DFT results

Formula; Space group; Case; Method; Result
UPt5; F-43m, no. 216; (111) slab; RPBE; "RPBE-calculated hydrogen adsorption energy ΔE_H* -0.67 eV; CO adsorption energy (RPBE) -1.86 eV; E_ads(H) − E_ads(CO) (RPBE) 1.19 eV"
DyIrGe2; Immm, no. 71; (001) slab; RPBE; "RPBE-calculated hydrogen adsorption energy ΔE_H* -0.31 eV; CH3 adsorption energy (RPBE) 0.50 eV; E_ads(H) − E_ads(CH3) (RPBE) -0.81 eV"
CrTi6S8; Pm; (001) surface; RPBE; RPBE-calculated hydrogen adsorption energy ΔE_H* 0.07 eV
rock-salt hafnium carbide; -; (100) slab; RPBE; "RPBE-calculated hydrogen adsorption energy ΔE_H* -0.39 eV; RPBE-calculated nitrogen adsorption energy ΔE_N* 0.19 eV; difference in energy of adsorption (H minus N) at the GGA-RPBE level -0.58 eV"
PrPt; Cmcm; (010) surface; RPBE; "RPBE-calculated hydrogen adsorption energy ΔE_H* -0.27 eV; CH3 adsorption energy (RPBE) 0.70 eV; E_ads(H) − E_ads(CH3) (RPBE) -0.96 eV"
NpAl2Si; P4/mmm, no. 123; (111) slab; RPBE; "RPBE-calculated hydrogen adsorption energy ΔE_H* -0.30 eV; CO adsorption energy (RPBE) -0.93 eV; E_ads(H) − E_ads(CO) (RPBE) 0.63 eV"
TiCoAs; Pnma, no. 62; (210) slab; RPBE; RPBE-calculated hydrogen adsorption energy ΔE_H* -0.62 eV
Ti3ZnC; Pm-3m, no. 221; (100) slab; RPBE; "RPBE-calculated hydrogen adsorption energy ΔE_H* -0.87 eV; CH3 adsorption energy (RPBE) 0.27 eV; E_ads(H) − E_ads(CH3) (RPBE) -1.13 eV"
Au2Sb; P-3m1, no. 164; (01-11) slab; RPBE; "RPBE-calculated hydrogen adsorption energy ΔE_H* 0.34 eV; CO adsorption energy (RPBE) -0.01 eV; E_ads(H) − E_ads(CO) (RPBE) 0.36 eV"
Mg2CuIn2; I4/mmm, no. 139; (001) slab; RPBE; RPBE-calculated hydrogen adsorption energy ΔE_H* 0.71 eV
HfTiN2; Pmmn, no. 59; (010) slab; RPBE; RPBE-calculated hydrogen adsorption energy ΔE_H* -0.15 eV
rammelsbergite (NiAs2); Pnnm; (101) surface; RPBE; RPBE-calculated hydrogen adsorption energy ΔE_H* 0.19 eV
YbPtAl; Pnma, no. 62; (101) slab; RPBE; RPBE-calculated hydrogen adsorption energy ΔE_H* -0.31 eV
MgCr2Te3; P63/mmc, no. 194; (10-10) slab; RPBE; "RPBE-calculated hydrogen adsorption energy ΔE_H* -0.12 eV; CO adsorption energy (RPBE) -0.34 eV; E_ads(H) − E_ads(CO) (RPBE) 0.22 eV"
YRu2P2; I4/mmm; (001) surface; RPBE; "RPBE-calculated hydrogen adsorption energy ΔE_H* -0.35 eV; CH3 adsorption energy (RPBE) 0.48 eV; E_ads(H) − E_ads(CH3) (RPBE) -0.83 eV"
ThU3Re8; Cm, no. 8; (001) slab; RPBE; RPBE-calculated hydrogen adsorption energy ΔE_H* -0.79 eV
RhPdSi2; P21/m, no. 11; (012) slab; RPBE; "RPBE-calculated hydrogen adsorption energy ΔE_H* -0.59 eV; CO adsorption energy (RPBE) -0.81 eV; E_ads(H) − E_ads(CO) (RPBE) 0.22 eV"
TiP2 (titanium diphosphide); Pnma, no. 62; (210) slab; RPBE; "RPBE-calculated hydrogen adsorption energy ΔE_H* 0.06 eV; OH adsorption energy (RPBE) -0.86 eV; E_ads(H) − E_ads(OH) (RPBE) 0.92 eV"
ThUSb2; P4/mmm, no. 123; (001) slab; RPBE; RPBE-calculated hydrogen adsorption energy ΔE_H* 0.23 eV
ThRuSi2; Cmcm, no. 63; (010) slab; RPBE; "RPBE-calculated hydrogen adsorption energy ΔE_H* -0.21 eV; CO adsorption energy (RPBE) -0.46 eV; E_ads(H) − E_ads(CO) (RPBE) 0.25 eV"
MgNiSi; Pnma, no. 62; (101) slab; RPBE; RPBE-calculated hydrogen adsorption energy ΔE_H* -0.09 eV
NiCuZn; Cmmm; (311) surface; RPBE; RPBE-calculated hydrogen adsorption energy ΔE_H* -0.42 eV
Heusler Fe2VAl; -; (110) slab; RPBE; RPBE-calculated hydrogen adsorption energy ΔE_H* -0.85 eV
NpAs (neptunium arsenide); R-3m, no. 166; (01-12) slab; RPBE; "RPBE-calculated hydrogen adsorption energy ΔE_H* 0.88 eV; CO adsorption energy (RPBE) -0.55 eV; E_ads(H) − E_ads(CO) (RPBE) 1.44 eV"
GdZrP; I4/mmm; (001) surface; RPBE; RPBE-calculated hydrogen adsorption energy ΔE_H* 0.01 eV
Au2MnAl; Fm-3m, no. 225; (111) slab; RPBE; RPBE-calculated hydrogen adsorption energy ΔE_H* 0.18 eV
ThRh2P2; P4/nmm, no. 129; (112) slab; RPBE; "RPBE-calculated hydrogen adsorption energy ΔE_H* -0.15 eV; CH3 adsorption energy (RPBE) 0.63 eV; E_ads(H) − E_ads(CH3) (RPBE) -0.78 eV"
Cu3CdZnIn; P63mc, no. 186; (10-10) slab; RPBE; "RPBE-calculated hydrogen adsorption energy ΔE_H* 0.00 eV; CH3 adsorption energy (RPBE) 1.12 eV; E_ads(H) − E_ads(CH3) (RPBE) -1.12 eV"
tetragonal copper manganese arsenide; -; (001) slab; RPBE; RPBE-calculated hydrogen adsorption energy ΔE_H* 0.25 eV
Pd2GaAl; P21, no. 4; (100) slab; RPBE; "RPBE-calculated hydrogen adsorption energy ΔE_H* 0.15 eV; CO adsorption energy (RPBE) -0.68 eV; E_ads(H) − E_ads(CO) (RPBE) 0.83 eV"
UCoSn; P-62m, no. 189; (0001) slab; RPBE; "RPBE-calculated hydrogen adsorption energy ΔE_H* -0.85 eV; CO adsorption energy (RPBE) -2.84 eV; E_ads(H) − E_ads(CO) (RPBE) 1.99 eV"
Pd2CuAg5; P4/mmm, no. 123; (001) slab; RPBE; RPBE-calculated hydrogen adsorption energy ΔE_H* 0.40 eV